First-principles data

According to r2SCAN with HSE06 band edges, La replacing Ba in ordered Ba0.5Ca0.5O [#62] (in the growth that favours it most) (remark: further charges may be stable) has a formation energy ΔE_f with the Fermi level at the center of the bandgap of -0.86 eV. According to r2SCAN, Ce2NHCl2 [#72] has a depth of the other spin channel's band edge below the valence band maximum of 2.37 eV and an energy separation between the spin-up and spin-down conduction band minima of 0.58 eV. According to HSE06, N replacing Si in MgSrSi [#62] has a (+/0) CTL above the VBM of 0.23 eV and a (+/0) CTL below the CBM of 0.12 eV. At the r2SCAN level, the 197Au Mössbauer spectrum of Al3AuPd2 [#123] shows an electric quadrupole splitting at the gold nucleus of -0.40 mm/s, an electric field gradient V_zz at Au of -3.80 ×10²¹ V/m² and an asymmetry parameter η of the Au EFG tensor of 0.00. According to r2SCAN, Cu3SrP2 [#12] has an elastic stiffness C13 of 36.0 GPa and an elastic stiffness C33 of 101 GPa. At the r2SCAN level, a neutral vacant Zn site in ZnSb2O4 [#135] (Zn-rich) (remark: ends as Sb on Zn's site beside a vacancy of Sb) shows a defect formation energy of 3.2 eV. At the r2SCAN level, an Os3Hf gate on a-SiO2 (remark: a learned potential made the glass) shows an unrelaxed work of separation of 1.706 J/m2. According to r2SCAN + spin-orbit coupling, RhPd14Ag [Amm2] has a magneto-crystalline anisotropy energy density K_MCA of 0.18 MJ/m³ and an anisotropy energy E_ani of 0.27 meV per magnetic atom. According to r2SCAN, Sn4IrLi [#140] has an electric field gradient V_zz at Ir of 0.29 ×10²¹ V/m² and an asymmetry parameter η of the Ir EFG tensor of 0.00. At the r2SCAN level, IrBaP [#64] shows an electric field gradient V_zz at Ir of 47.4 ×10²¹ V/m² and an asymmetry parameter η of the Ir EFG tensor of 0.06. At the r2SCAN+rVV10 level, TmO2H2Cl [#62] (at 300 K) shows a lattice thermal conductivity along the a axis within a single 100 nm grain of 1.2 W m⁻¹ K⁻¹. According to r2SCAN, Mn2Ca3O6 [#139] has a smallest spin wave velocity of 0.85 km s⁻¹. According to r2SCAN+rVV10, the 2D heterostructure InSe/MoO3 (remark: unreliable, as it has next to no gap) has an interlayer separation of 2.906 angstrom. According to r2SCAN, Pt2HfSr [#123] has a magnitude of e²qQ/h at the Hf site of 1103 MHz, a frequency of the uppermost Hf NQR line of 236 MHz, an electric field gradient V_zz at Pt of -14.2 ×10²¹ V/m² and an asymmetry parameter η of the Pt EFG tensor of 0.00. At the r2SCAN level, the 193Ir Mössbauer spectrum of Ir2CoMo [#63] shows an electric quadrupole splitting at the iridium nucleus of 0.76 mm/s, an electric field gradient V_zz at Ir of 4.91 ×10²¹ V/m² and an asymmetry parameter η of the Ir EFG tensor of 0.22. At the r2SCAN level, PtCu2Zn [P4/mmm] shows an electric field gradient V_zz at Pt of -10.8 ×10²¹ V/m² and an asymmetry parameter η of the Pt EFG tensor of 0.00.